Computed values

amorphous In-Ga-Zn oxide (In:Ga:Zn = 4:1:1), O atom (bonded to 3 In and 1 Zn; 3.44 Å from the defect) at interstitial H (charge -1; as a hydroxyl; nearest metals In at 2.5 Å, Zn at 2.6 Å, In at 2.7 Å, In at 2.7 Å and In at 3.0 Å) | DFT (r2SCAN) (remark: not checked against measurements; a learned potential made the glass; it may ionize in a larger cell; metals trap two of the electrons, and in HSE06 such forms are almost never as stable as charge +1; without the cell's charged background, about 0.2 eV higher per unit of positive charge; with the core hole its sign may differ) | initial-state O 1s core-level binding energy shift relative to the O average in the defect-free film -0.19 eV | ΔE_B(O 1s, initial state) with respect to the same site in the defect-free cell -0.12 eV
amorphous InGaZnO_x (In/Ga/Zn molar ratio 1/1/4), O atom (bonded to 1 In, 1 Ga and 2 Zn; 3.09 Å from the defect) at interstitial H (charge -1; as H on metal; nearest metals In at 1.8 Å, In at 2.0 Å, Zn at 3.0 Å, Zn at 3.0 Å and Zn at 3.2 Å) | DFT (r2SCAN) (remark: not checked against measurements; a learned potential made the glass; usually not the lowest form at this charge; includes a lasting rearrangement of the glass; without the cell's charged background, about 0.2 eV higher per unit of positive charge; with the core hole its sign may differ) | initial-state O 1s core-level binding energy shift relative to the O average in the defect-free film -0.03 eV | ΔE_B(O 1s, initial state) with respect to the same site in the defect-free cell 0.04 eV
melt-quenched amorphous InGaZnO4 (quench rate 270 K/ps), O atom (bonded to 1 In, 1 Ga and 1 Zn; to 1 In, 1 Ga and 2 Zn without the defect; 2.76 Å from the defect) at an O vacancy (charge 0; the missing O was bonded to 3 In and 1 Ga; nearest metals In at 1.5 Å, In at 2.1 Å, In at 2.4 Å, Ga at 2.8 Å and In at 3.7 Å) | DFT (r2SCAN) (remark: not checked against measurements; a learned potential made the glass; with the core hole its sign may differ) | initial-state O 1s core-level binding energy shift relative to the O average in the defect-free film 0.07 eV | ΔE_B(O 1s, initial state) with respect to the same site in the defect-free cell -0.17 eV
amorphous InGaZnO_x (In/Ga/Zn molar ratio 1/2/1), O atom (bonded to 2 In and 2 Ga; 3.66 Å from the defect) at an O vacancy holding one H (charge +1; as H on metal; the missing O was bonded to 1 In, 2 Ga and 1 Zn; nearest metals Ga at 1.8 Å, In at 2.0 Å, Ga at 2.5 Å, Zn at 2.6 Å and Ga at 3.7 Å) | DFT (r2SCAN) (remark: not checked against measurements; a learned potential made the glass; without the cell's charged background, about 0.2 eV higher per unit of positive charge; with the core hole its sign may differ) | initial-state O 1s core-level binding energy shift relative to the O average in the defect-free film -0.01 eV | ΔE_B(O 1s, initial state) with respect to the same site in the defect-free cell 0.04 eV
amorphous In-Zn-O with In:Zn = 1:1, O atom (bonded to 3 In and 1 Zn; 3.32 Å from the defect) at an O vacancy holding one H (charge -1; as H on metal; the missing O was bonded to 2 In and 1 Zn; nearest metals In at 1.9 Å, Zn at 2.1 Å, In at 2.2 Å, In at 3.2 Å and Zn at 3.6 Å) | DFT (r2SCAN) (remark: not checked against measurements; a learned potential made the glass; the structure isn't a minimum in HSE06; it may ionize in a larger cell; metals trap two of the electrons, and in HSE06 such forms are almost never as stable as charge +1; without the cell's charged background, about 0.2 eV higher per unit of positive charge; with the core hole its sign may differ) | initial-state O 1s core-level binding energy shift relative to the O average in the defect-free film 0.47 eV | ΔE_B(O 1s, initial state) with respect to the same site in the defect-free cell -0.12 eV
amorphous In-Ga oxide (In:Ga = 1:5), O atom (bonded to 3 Ga; 3.81 Å from the defect) at an O vacancy holding two H (charge +2; as one H on metal and a hydroxyl; the missing O was bonded to 1 In and 3 Ga; nearest metals Ga at 1.9 Å, Ga at 2.2 Å, Ga at 2.3 Å, In at 2.5 Å and Ga at 3.6 Å) | DFT (r2SCAN) (remark: not checked against measurements; a learned potential made the glass; without the cell's charged background, about 0.2 eV higher per unit of positive charge; with the core hole its sign may differ) | initial-state O 1s core-level binding energy shift relative to the O average in the defect-free film 0.23 eV | ΔE_B(O 1s, initial state) with respect to the same site in the defect-free cell 0.26 eV
amorphous Ga-Zn-O with Ga:Zn = 1:5, O atom (bonded to 4 Zn; 3.10 Å from the defect) at an O vacancy holding one H (charge -1; as H on metal; the missing O was bonded to 2 Ga and 1 Zn; nearest metals Ga at 1.7 Å, Zn at 1.8 Å, Ga at 2.5 Å, Zn at 3.1 Å and Zn at 3.3 Å) | DFT (r2SCAN) (remark: not checked against measurements; a learned potential made the glass; metals trap two of the electrons, and in HSE06 such forms are almost never as stable as charge +1; without the cell's charged background, about 0.2 eV higher per unit of positive charge; with the core hole its sign may differ) | initial-state O 1s core-level binding energy shift relative to the O average in the defect-free film -0.20 eV | ΔE_B(O 1s, initial state) with respect to the same site in the defect-free cell -0.30 eV
amorphous Ga-Zn-O with Ga:Zn = 1:1, O atom (bonded to 1 Ga and 3 Zn; 2.85 Å from the defect) at interstitial H (charge -1; as a hydroxyl; nearest metals Ga at 2.3 Å, Zn at 2.5 Å, Zn at 2.8 Å, Zn at 2.9 Å and Zn at 3.0 Å) | DFT (r2SCAN) (remark: not checked against measurements; a learned potential made the glass; metals trap two of the electrons, and in HSE06 such forms are almost never as stable as charge +1; includes a lasting rearrangement of the glass; without the cell's charged background, about 0.2 eV higher per unit of positive charge; with the core hole its sign may differ) | initial-state O 1s core-level binding energy shift relative to the O average in the defect-free film 0.00 eV | ΔE_B(O 1s, initial state) with respect to the same site in the defect-free cell 0.21 eV
amorphous InGaZnO_x (In/Ga/Zn molar ratio 5/1/6), O atom (bonded to 2 In and 2 Zn; 3.46 Å from the defect) at an O vacancy (charge 0; the missing O was bonded to 2 In and 2 Zn; nearest metals Zn at 1.7 Å, In at 1.8 Å, In at 2.0 Å, Zn at 2.4 Å and Zn at 3.1 Å) | DFT (r2SCAN) (remark: not checked against measurements; a learned potential made the glass; with the core hole its sign may differ) | initial-state O 1s core-level binding energy shift relative to the O average in the defect-free film -0.38 eV | ΔE_B(O 1s, initial state) with respect to the same site in the defect-free cell -0.12 eV
amorphous In-Ga-O with In:Ga = 1:1, O atom (bonded to 2 In and 1 Ga; 3.08 Å from the defect) at an O vacancy holding one H (charge +1; as H on metal; the missing O was bonded to 1 In and 3 Ga; nearest metals Ga at 1.8 Å, In at 2.0 Å, Ga at 2.5 Å, Ga at 2.7 Å and Ga at 3.0 Å) | DFT (r2SCAN) (remark: not checked against measurements; a learned potential made the glass; without the cell's charged background, about 0.2 eV higher per unit of positive charge; with the core hole its sign may differ) | initial-state O 1s core-level binding energy shift relative to the O average in the defect-free film 0.37 eV | ΔE_B(O 1s, initial state) with respect to the same site in the defect-free cell 0.22 eV
amorphous In-Ga-O with In:Ga = 1:2, O atom (bonded to 3 Ga; 3.42 Å from the defect) at interstitial H (charge -1; as H on metal; nearest metals Ga at 1.5 Å, Ga at 2.1 Å, In at 2.8 Å, Ga at 2.8 Å and In at 2.9 Å) | DFT (r2SCAN) (remark: not checked against measurements; a learned potential made the glass; usually not the lowest form at this charge; without the cell's charged background, about 0.2 eV higher per unit of positive charge; with the core hole its sign may differ) | initial-state O 1s core-level binding energy shift relative to the O average in the defect-free film -0.26 eV | ΔE_B(O 1s, initial state) with respect to the same site in the defect-free cell -0.08 eV
amorphous In-Zn-O with In:Zn = 5:1, O atom (bonded to 3 In; 1.53 Å from the defect) at interstitial H (charge -1; as a hydroxyl; nearest metals In at 2.5 Å, In at 2.6 Å, In at 2.6 Å, In at 2.7 Å and In at 3.0 Å) | DFT (r2SCAN) (remark: not checked against measurements; a learned potential made the glass; it may ionize in a larger cell; metals trap two of the electrons, and in HSE06 such forms are almost never as stable as charge +1; includes a lasting rearrangement of the glass; without the cell's charged background, about 0.2 eV higher per unit of positive charge; with the core hole its sign may differ) | initial-state O 1s core-level binding energy shift relative to the O average in the defect-free film -0.50 eV | ΔE_B(O 1s, initial state) with respect to the same site in the defect-free cell 0.15 eV